| crystal | symmetry | case | functional | calculated minimum direct band gap [eV] | lab value |
|---|---|---|---|---|---|
| Zn2SeTe | P3m1 | - | PBE+D3 | 0.557 | ZnSe0.5Te0.5 (alloy, F-43m): band gap = 2.3 eV |
| monoclinic Rb2Au2I5Cl | Cm, no. 8 | -3% biaxial strain in the (100) plane, other dimensions held | HSE06@PBE | 0.800 | - |